1. La₄ZrN₅ (I4): DFT (r2SCAN) maximum ρλ over the transport axes 39.4 ×10⁻¹⁶ Ω m²
2. LiSr₂NTe (P4/mmm): r²SCAN + SOC SOC-induced valence-band spin splitting 0.00 meV, linear spin-splitting coefficient for holes 0.00 eV Å, CB spin splitting 0.00 meV, k-linear conduction-band spin-splitting coefficient 0.00 eV Å
3. BaCaV₂O₇ (Pnma): DFT (r2SCAN) mean Ba Bader volume 24.2 Å^3, mean Ca Bader volume 12.4 Å^3, mean V Bader volume 7.5 Å^3, mean O Bader volume 16.4 Å^3
4. BaSr2MgBr8 (P2/m): r²SCAN+rVV10 formation enthalpy -2.19 eV per atom
5. TlRa₂BiO₆ (I4/m): DFT (r2SCAN) energy above hull (E_hull) 0.0 meV atom⁻¹, atomization energy per atom 4.23 eV per atom, crystal density 9.73 g cm⁻³, DFT+SOC formation energy -1.738 eV per atom
6. Cu₂C₄N₂H₄SI₂ (P1̄): r²SCAN+rVV10 electric field gradient (EFG) V_zz at sulfur nuclei 18.9 ×10²¹ V/m², EFG asymmetry parameter η at the S site 0.41, magnitude of the S quadrupole coupling constant 31.8 MHz, highest pure quadrupole resonance frequency of sulfur 16.3 MHz
7. Pd₆Cu₃Ag₂ (R3̄m): DFT (r2SCAN) formation enthalpy -0.06 eV per atom
8. Y2Sc2CBi2 (I4/mmm): DFT (r2SCAN) abs(m_spin) on Sc (SOC) 0.21 μ_B, total spin moment (SOC included) 1.62 μB per formula unit
9. TmBO3 (C2/c): DFT (r2SCAN) CBM effective mass 1.50 m₀
10. CsMn2PdBr8 (P-1): r²SCAN+U+rVV10 formation enthalpy -1.04 eV per atom
11. SrGaH₅ (Pnma): r²SCAN shifted to the HSE06 gap refractive index at 589 nm for light polarized along a 1.90, refractive index n_b at 589 nm 1.94, refractive index along the c axis at 589 nm 1.94
12. BaBi₂Mo₄O₁₆ (C2/c): DFT (r2SCAN) B_0 45 GPa
13. PdSc₃O₆ (R3̄): hybrid DFT (HSE06) calculated energy band gap 2.49 eV
14. Nb3Mn3C (I41md): DFT (r2SCAN) shortest Nb–C distance 2.19 Å, minimum Mn–Mn interatomic distance 2.42 Å
15. K₃BAs₂ (C2/c): r²SCAN+rVV10 Pugh's ratio B/G 2.25, longitudinal speed of sound 3.55 km/s, v_t 1.87 km/s, mean sound velocity v_m 2.09 km/s, Debye temperature T_D 200 K, theoretical minimum κ_L 0.42 W m⁻¹ K⁻¹
16. Sm₄Ge₃S₁₂ (R3c): DFT (r2SCAN) (remark: 4f levels left out) energy above hull (E_hull) 0.0 meV atom⁻¹, crystal density 4.70 g cm⁻³; vs experiment: density 4.73 g/cm³ (hexagonal, X-ray density)
17. Sr3GaSb (C2/m): r²SCAN+rVV10 mean Sr Bader volume 26.2 Å^3, mean Ga Bader volume 44.2 Å^3, mean Sb Bader volume 57.4 Å^3
18. Y6PdAl2 (P42/mnm): DFT (r2SCAN) avg. Bader charge (Y) 1.11 e, avg. Bader charge (Pd) -2.14 e, avg. Bader charge (Al) -2.27 e
19. ZrRhSi (Pnma): DFT (r2SCAN) D(E_F) 0.61 per eV per atom
20. Ho₂CoIn₈ (P4/mmm): DFT (r2SCAN) shortest Co–In distance 2.69 Å, minimum In–In interatomic distance 2.87 Å, shortest Ho–In distance 3.21 Å
21. Ti₄CoSb₂ (I4/mcm): DFT (r2SCAN) volume dependence of the magnetic moment, ∂ln m/∂ln V 4.56, incompressibility K 93.7 GPa
22. EuCu(SeO₃)₂ (C2/c): DFT (r2SCAN) μ_0M 0.47 T, spin polarization at the Fermi level 100 %
23. Ba3Al10TiO20 (C2/m): hybrid DFT (HSE06) calculated energy band gap 5.11 eV
24. Sc₄RhCu₂In (R3̄m): DFT (r2SCAN) Im ε_inter at ħω = 3 eV 11, Im ε_inter at ħω = 5 eV 11
25. Ti₃AuN (Cmcm): DFT (r2SCAN) formation enthalpy -1.10 eV per atom
26. ScAgSn (P6̄2m): DFT (r2SCAN) maximum ρλ over the transport axes 91.7 ×10⁻¹⁶ Ω m²
27. SrBi₃ (Pm3̄m): r²SCAN+rVV10 Sr 4d partial density of states at the Fermi level per eV per Sr atom 0.22, Bi 6s partial density of states at the Fermi level per eV per Bi atom 0.033, Bi 6p partial density of states at the Fermi level per eV per Bi atom 0.43
28. HgV2Cl4 (C2/m): r²SCAN+U+rVV10 density of states effective mass of holes 5.8 m₀, effective density of states for holes at T = 300 K 3.5e+20 cm⁻³, splitting between the top valence band and the next same-spin band 0.34 eV
29. Sr₂PtCu₃Ge₄ (P4̄m2): DFT (r2SCAN) B_0 84 GPa
30. Hf₄NiC₂ (Cmcm): DFT (r2SCAN) Im ε_inter at ħω = 3 eV 10, Im ε_inter at ħω = 5 eV 8.3
31. Re₂O₄Cl₅ (P1̄): r²SCAN+rVV10 formation enthalpy -1.25 eV per atom
32. MnCo₂ZnN (P4/mmm): DFT (r2SCAN) volume-normalized absorption cross section of a small nanosphere in water (400–700 nm) 16 μm²/μm³, volume-normalized absorption cross section of a small nanosphere in water (700–1350 nm) 6.1 μm²/μm³